Computed values

Compound	Symmetry	System	Functional	Remark	Result
tantalum diboride	P6/mmm, No. 191	Ga interstitial migration	r²SCAN	not checked against measurements; the ideal crystal is unstable in this method	migration barrier within the (001) plane 2.93 eV; upper limit on the migration energy for diffusion in all three dimensions 4.29 eV; transition-state solution energy of Ga, highest saddle, vs. elemental bulk Ga 11.41 eV; E_int − E_min, with E_int for the true interstitial and E_min for the lowest-energy form, on a host site 3.93 eV; interstitial migration energy E_m along a path that never takes a substitutional site 0.37 eV
calcium fluoride	Fm-3m, No. 225	Ar interstitial migration, path: the lowest for long-range travel, charge 0	r²SCAN	not checked against measurements	diffusion barrier 1.03 eV; activation volume for migration (positive when the barrier increases with pressure) 3.3 Å^3; minimum ∂E_m/∂ε_biax over orientations, (001) plane, tensile strain positive -35 meV/%; dE_m/dε for in-plane biaxial strain, (001) plane (ε > 0 in tension, max. over orientations) -22 meV/%; lowest (signed) strain coefficient of the migration energy among orientations, under uniaxial tension along [110] -61 meV/%; (∂E_m/∂ε)_max over orientations, uniaxial stress along [110], tension positive 49 meV/%